DFT results

Task: estimate the ωB97M-V//ωB97X-D3(BJ) result for the gas-phase dissociative electron attachment e⁻ + Mo(NtBu)Br → MoBr⁻ + NtBu (remark: not checked against measurements).
Answer: thermodynamic threshold (T = 0 K) 3.20 eV

Q: What does HSE06 on r²SCAN geometries give for a Ga atom (bonded to 4 O and 1 H; to 5 O without the defect; 1.86 Å from the defect) at interstitial H (charge -1; as H on metal; nearest metals Zn at 1.7 Å, Ga at 1.9 Å, Zn at 2.6 Å, Ga at 2.9 Å and In at 3.0 Å) in amorphous In-Ga-Zn-O (In:Ga:Zn = 1:2:1) (remark: such values missed their lab check; a learned potential made the glass; usually not the lowest form at this charge; includes a lasting rearrangement of the glass)?
A: The ⁷¹Ga quadrupolar coupling constant C_Q is 20.4 MHz.

Task: estimate the CCSD(T)//ωB97X-D3(BJ) result for the gas-phase dissociation SeHCl → SeH + Cl (remark: not checked against measurements).
Answer: bond dissociation energy at 0 K 2.45 eV

Q: What does scalar-relativistic ωB97M-V give for a single gas-phase pair of neutral Sn and Xe atoms (lowest-energy state found, with respect to the isolated atoms) (remark: not checked against measurements)?
A: The interaction energy at a separation of 1.4 Å is 67.41 eV, the interaction energy at a separation of 1.5 Å is 47.69 eV, the interaction energy at a separation of 1.6 Å is 33.88 eV, the interaction energy at a separation of 1.8 Å is 17.08 eV, the interaction energy at a separation of 2 Å is 8.503 eV and the interaction energy at a separation of 2.2 Å is 4.137 eV.

Q: What does ωB97M-V//r²SCAN+rVV10 give for AsH3 adsorbate on β-phase Si3N4(0001) with 6.0 F and 6.0 NH per nm² (0.67 intact molecules per nm²) (remark: not checked against measurements)?
A: The adsorption energy (negative if bound) is -0.31 eV.

Task: estimate the PBEsol result for a single Al adatom on Si(111), with one CH3 on each top Si atom (without surface reaction) (remark: the same calculation in r2SCAN+rVV10 missed its lab check).
Answer: binding energy relative to the free atom (positive = bound) 0.26 eV

Task: estimate the ωB97M-V//ωB97X-D3(BJ) result for the gas-phase dissociative ionization e⁻ + Rh(C5Me5)(C2H4) → Rh(C5Me5) + C2H4⁺ + 2 e⁻ (remark: not checked against measurements).
Answer: thermodynamic threshold (T = 0 K) 12.15 eV

Q: What does r²SCAN give for fluorine in an interstitial position (F_i) in monoclinic ZnGaInO4 (P2/m) (Ga and Zn ordered in rows, charge -1, Cs symmetry, local vibrational mode: the 3rd highest of 3, mostly of atoms other than the defect's F) (remark: may lie within the host's longitudinal optical band)?
A: The fraction of the mode's kinetic energy on one O atom 2.41 Å from the defect F atom is 0.73, the kinetic energy distribution (KED) fraction for one gallium atom in the vicinity of the defect is 0.06 and the mode kinetic energy fraction on the defect F is 0.05.